Calculated properties

[r2SCAN+rVV10] non-crystalline Ta2O5 with 4.7 surface OH groups per square nanometer, reaction O-H* + MoO2Cl2 → O-MoO2Cl* + HCl at a full inhibitor layer of ethanol (bound by EtOH + OH* → C2H5O* + H2O; 4.7 per nm²), less one molecule per cell,, 1.27 nm² cell (remark: not checked against measurements; one patch of a glass that a learned potential made; the slab has a lower form): reaction energy from the separated reactants to the separated products = -0.04 eV
[r²SCAN] monoclinic HfO2 [P21/c], Pd on Hf's site, net spin 1 μB at charge -3 and 0 μB at charge -4 (remark: it has rearranged away from the named sites): mass-weighted structural difference ΔQ = (Σ mi ΔR_i²)^½ between charge states -3 and -4 = 13.13 amu^½ Å, maximum displacement of any atom between the q = -3 and q = -4 geometries = 1.13 angstrom
[LC-ωPBE-D3(BJ)/SMD//B3LYP-D4 with no outer waters] reaction [NbOF(OH)2(H2O)2] (distorted octahedral, S = 0) → [NbOF(OH)2(H2O)] (trigonal bipyramidal, S = 0) in water, balanced by liquid water (remark: not checked against measurements): standard Gibbs free energy change at 25 °C = 11.8 kJ mol⁻¹
[r2SCAN+rVV10] CH3 adsorbed on Si(100)-(2×1) with one OH and one H per dimer, all OH on the same side of the row, coverage 0.85 per nm², intact (remark: not checked against measurements; a self-trapped state could be lower; the gap nearly closes, so it's sensitive to the cell and method; at best metastable, as a reacted form is lower in r2SCAN+rVV10; a bond of the surface opens): Ead (negative values indicate attraction to the surface) = -1.10 eV
[scalar-relativistic r2SCAN] an isolated pair of neutral He and Rb atoms, lowest electronic state found, positive if the Rb end is positive: dipole at 0.3 Å internuclear separation = 0.84 D, dipole at 0.35 Å internuclear separation = 0.83 D, dipole at 0.4 Å internuclear separation = 0.59 D, dipole at 0.45 Å internuclear separation = 0.36 D, dipole at 0.5 Å internuclear separation = 0.35 D, dipole at 0.6 Å internuclear separation = 0.92 D
[CCSD(T)//ωB97X-D3(BJ)] BBr3 + CH3 → BBr2 + CH3Br (abstraction, gas phase): molar reaction enthalpy ΔrH at T = 298 K = 122.8 kJ mol⁻¹
[PBE0-D3(BJ)//ωB97X-D3(BJ)] gas-phase dissociation SiH2(OEt)2 → SiH(OEt)2 + H (remark: not checked against measurements): bond dissociation energy at 0 K = 3.82 eV
[RPBE//rev-vdW-DF2] elementary step Sc(CH3CH(CH2)CH3)Cl2* + H* → ScCl2* + CH3CH(CH3)CH3* over Al3Sc(111) with mixed Al/Sc termination (remark: this method puts whole depositions too far uphill): ΔE_rxn (species adsorbed separately) = -0.38 eV
[r2SCAN-D4//ωB97X-D3(BJ)] gas-phase bond fission of ZrOBr yielding ZrBr + O (remark: not checked against measurements; a ground state's spin is unsure): bond dissociation energy at 0 K = 7.82 eV
[HSEsol] rhombohedral LaAlO3 [R-3c], Mg on Al's site, in its lowest form at each charge (remark: rough, as the host's stress is far from linear; not checked against measurements): dε(0/-1)/dP, referenced to the VBM = -2 meV/GPa, ∂(E_CBM − ε(0/-1))/∂P = -9 meV/GPa
[harmonic transition-state theory on RPBE//rev-vdW-DF2] the reaction Ru(C2H5)Cp(CO)2* → Ru(cyclo[CCHCHCHCH])(C2H5)(CO)2* + H* on Ru(0001) precovered with 10.1 O per nm², 1.59 nm² cell (remark: any barrier to entering the layer is left out; may be too fast, as any rise to the separated fragments isn't counted): log₁₀ of the reaction probability per gas-surface collision at 300 °C, without blocking by the layer = -22.4
[r²SCAN] Fd-3m Ge_(1−x)As_x with x = 0.463% (2.0×10²⁰ substitutional As atoms per cm³), periodic array of neutral dopants, at the undoped r2SCAN lattice, no spin-orbit coupling, conduction band edge taken at L (remark: the same calculation in HSE06 missed its lab check): ΔEBM (pristine host, rigid-band model, equal electron density) = 0.300 eV, optical effective mass of the undoped host in the rigid-band approximation at the same electron concentration = 0.135 m0, bare plasma frequency ωp of the pristine host under rigid-band n-type doping to the same carrier density = 1.44 eV
[one-shot HSE06 on r2SCAN+rVV10 orbitals and geometries] a free-standing (001) film of 6 cation layers cut from tetragonal (P42/nmc) ZrO2, indexed on a 3.6 × 3.6 × 5.2 Å cell, with 2 × (O replaced by NH) on each face per 26 Å² cell (remark: not checked against measurements; sensitive to the arrangement of H): ionisation energy change ΔIE from the bare film (bulk band-edge reference, two-face average) = -1.96 eV
[r2SCAN+rVV10] free-standing (110) slab of monoclinic (P21/c) Hf0.5Zr0.5O2 with 5 cation layers, Hf and Zr in alternate planes, bare (remark: not checked against measurements): effective coordination number CN_eff for cation plane 1, starting from the termination with the higher vacuum level = 4.4, effective coordination number CN_eff for cation plane 2, starting from the termination with the higher vacuum level = 6.7, effective coordination number CN_eff for cation plane 3, starting from the termination with the higher vacuum level = 6.7, effective coordination number CN_eff for cation plane 4, starting from the termination with the higher vacuum level = 6.5, effective coordination number CN_eff for cation plane 5, starting from the termination with the higher vacuum level = 5.3
[LAK on r2SCAN geometries] gallium zinc oxide (amorphous, 1 Ga per 2 Zn), Zn atom (bonded to 4 O; 3.65 Å from the defect) at an O vacancy holding one H (charge +1; as H on metal; the missing O was bonded to 2 Ga and 1 Zn; nearest metals Ga at 1.8 Å, Zn at 1.9 Å, Zn at 2.5 Å, Ga at 3.2 Å and Zn at 3.6 Å) (remark: such values missed their lab check; a learned potential made the glass; includes a lasting rearrangement of the glass): C_Q(⁶⁷Zn) = 29.3 MHz
[r2SCAN ΔSCF] amorphous In-Ga-Zn-O (In:Ga:Zn = 10:1:1), metal with a share of the trapped electrons at interstitial H (charge -1; with two electrons trapped on metals) (remark: not checked against measurements; a learned potential made the glass; most sites may ionize in a larger cell; some sites aren't minima in HSE06; most sites include a lasting rearrangement of the glass; most sites are probably less stable than at charge +1): dispersion (1 s.d.) of indium 3d core-level shifts among the 23 such sites occupied by indium = 0.22 eV
[r²SCAN] tetragonal (P42/nmc) ZrO2 with Lu on 6.25% of the cation sites and Nb on 6.25% of the cation sites, stress-free, one quasi-random Zr28Lu2Nb2O64 cell (remark: not checked against measurements): calculated band gap Eg (counting any defect levels) = 3.64 eV
[LAK on r2SCAN geometries] amorphous In-Ga-Zn oxide (In:Ga:Zn = 2:1:1), O atom (bonded to 1 In, 1 Ga and 1 Zn; 2.86 Å from the defect) at an O vacancy (charge 0; the missing O was bonded to 4 In; nearest metals In at 1.7 Å, In at 1.9 Å, In at 2.4 Å, In at 2.7 Å and In at 3.6 Å) (remark: such values missed their lab check; a learned potential made the glass): electric quadrupole coupling constant C_Q of the O-17 nucleus = 2.49 MHz
[r2SCAN+rVV10 on rev-vdW-DF2 geometries] adsorbate-free α-Al2O3(0001), ordered monolayer of the thiol C6H6S (R-SH → RS* + H*, R = phenyl, H* on a surface anion) (remark: not checked against measurements; a small difference, which magnifies errors): reaction energy per additional molecule as coverage goes from 2.56 to 3.41 nm⁻² (negative if favourable) = -1.2 eV, reaction energy per additional molecule as coverage goes from 3.41 to 5.11 nm⁻² (negative if favourable) = -0.7 eV
[r2SCAN + T-matrix and Boltzmann transport] beta-Ga2O3, Cr on the Ga site (Cr_Ga), octahedral Ga site, neutral, 3 unpaired electrons, 1e20 defects/cm³ (remark: this method missed its lab check; leaves out scattering by the defect's spin or reorientation): mean inverse phonon lifetime at 1.5 THz from defect-induced force-constant changes alone = 0.13 ns⁻¹, mean inverse phonon lifetime at 2 THz from defect-induced force-constant changes alone = 0.48 ns⁻¹, mean inverse phonon lifetime at 3 THz from defect-induced force-constant changes alone = 2.0 ns⁻¹, mean inverse phonon lifetime at 4 THz from defect-induced force-constant changes alone = 12 ns⁻¹, mean inverse phonon lifetime at 6 THz from defect-induced force-constant changes alone = 17 ns⁻¹
[HISS] Ga1 N1, Co interstitial defect (Co_i), net spin 3 μB at charge +2 and 2 μB at charge +1 (remark: such values missed their lab check): emission bandwidth at 0 K for electron capture by a center of charge +2 = 0.45 eV, PL FWHM (0 K, hole capture, initial charge +1) = 0.45 eV
[r²SCAN] Al adatom on Al-terminated D513 Ni2Al3(10-10), ideal cut, lowest-energy termination (remark: not checked against measurements): jump attempt frequency across [010] in Vineyard's harmonic transition state theory = 5.6 THz, unstable-mode frequency at the saddle point, across [010] (magnitude) = 2.5 THz
[PBEsol] tetragonal Al3 Nb1 [I4/mmm, #139], Ti on the Nb site (Ti_Nb), D022 structure (remark: not checked against measurements): defect formation energy relative to the lowest-energy Ti site at the Al-rich limit where a native defect becomes spontaneous = 0.00 eV, defect formation energy relative to the lowest-energy Ti site at the Nb-rich limit where a native defect becomes spontaneous = 0.92 eV, E_f − E_f,min for Ti sites at mid-range chemical potentials = 0.00 eV
[PBE0-D3(BJ)//ωB97X-D3(BJ)] gaseous RuMeCl, name: chloro(methyl)ruthenium (remark: not checked against measurements; a ground state's spin is unsure): IP_vert = 9.05 eV, AIE = 8.10 eV, electron affinity at the fixed neutral geometry = 1.84 eV, EA_adiab = 1.93 eV
[r2SCAN on HSE06 geometries] monoclinic Ga1 In1 O4 Zn1 [P2/m, #10], Sb on the Ga site (Sb_Ga), Ga and Zn ordered in rows, charge +1, spin 1/2, about Cs symmetry, nucleus: Ga with 5 O at 1.85 to 2.24 Å, 3.43 Å from the atom with the most spin, mean of 2 alike (remark: this charge is never the stable one): Voronoi spin population of the atom = 0.015 electrons
[r2SCAN with semicore states] indium zinc oxide (amorphous, 5 In per 1 Zn), O atom (bonded to 3 In at 2.06 to 2.27 Å), defect-free, quenched sample 2 (remark: such values missed their lab check; a learned potential made the glass): electric quadrupole coupling constant C_Q of the O-17 nucleus = 5.40 MHz
[r2SCAN+SOC] hexagonal Ge6 Mg1 Ni6 [P6/mmm, #191], r2SCAN structure: Sharvin conductance per unit area through the (0001) plane = 0.779 ×10¹⁵ S/m², Sharvin conductance per unit area through the (10-10) plane = 0.433 ×10¹⁵ S/m², Sharvin conductance per unit area through the (11-20) plane = 0.433 ×10¹⁵ S/m², Sharvin conductance per unit area through the (10-11) plane = 0.541 ×10¹⁵ S/m²
[rev-vdW-DF2] single Ag dopant replacing a host atom 4.6 Å under the Nb(110) surface: Ag z-coordinate relative to the top atoms of the clean slab (positive towards vacuum) = -4.56 angstrom, off-centre displacement of the silver atom = 0.02 angstrom, minimum Ag–Nb interatomic distance = 2.90 angstrom, q_Bader(Ag) = -0.98 e, maximum displacement of the host atoms = 0.06 angstrom
[RPA@PBEsol//r2SCAN+rVV10] NH2 on an otherwise clean Mo(110) surface, coverage 0.89 per nm², intact (remark: not checked against measurements): Ead (negative values indicate attraction to the surface) = -3.56 eV
[r²SCAN] indium gallium oxide (amorphous, 1 In per 1 Ga), In atom (neighbours O at 2.05, 2.09, 2.16, 2.22 and 2.23 Å; nearest metal In at 3.29 Å; 1.92 Å from the defect) at an O vacancy (charge +2; the missing O was bonded to 3 In; nearest metals In at 1.9 Å, In at 2.3 Å, In at 2.4 Å, In at 3.1 Å and Ga at 3.2 Å) (remark: such values missed their lab check, which had only other elements; a learned potential made the glass): ¹¹⁵In nuclear quadrupole coupling constant (C_Q) = 99 MHz, η (EFG) = 0.77
[r2SCAN+rVV10//rev-vdW-DF2] Cu(111) with adsorbed SiI (remark: the same calculation in rev-vdW-DF2 missed its lab check): ΔE_form with SiH4, HI and H2 gases as the energy reference = -1.25 eV
[RPBE//rev-vdW-DF2] IrCl(CO)3 + AlH3 → Ir(CO)3 + AlH3Cl reaction with all species adsorbed on Al/Ir-terminated IrAl(110) (remark: a bond is so stretched that an adsorbate may be little more than its pieces; the path may rise further; the barrier may be far too high, as the path may not begin at the reactant's lowest pose; only an estimate, as no saddle converged): barrier height from the separately adsorbed reactants = 0.95 eV